Simulation summary

| formula | functional | remark | result |
|---|---|---|---|
| 1L-TiNBr/1L-GaTe | r²SCAN+rVV10 | unreliable, as it has next to no gap | interfacial binding energy (E_b) 10.98 meV Å⁻²; interlayer distance 3.71 Å; interface dipole barrier 0.201 eV |
| 1L-ZrS₃/1L-WSi₂N₄ | r²SCAN+rVV10 | - | interfacial binding energy (E_b) 19.39 meV Å⁻²; interlayer distance 3.301 Å; interface dipole barrier 0.106 eV |
| 1L-GeH/1L-MoTeS | r²SCAN+rVV10 | unreliable, as it has next to no gap | interfacial binding energy (E_b) 10.25 meV Å⁻²; interlayer distance 2.595 Å |
| 1L-WSTe/1L-ZrS₂ | r²SCAN+rVV10 | unreliable, as it has next to no gap | interfacial binding energy (E_b) 16.89 meV Å⁻²; interlayer distance 3.582 Å; interface dipole barrier -0.683 eV |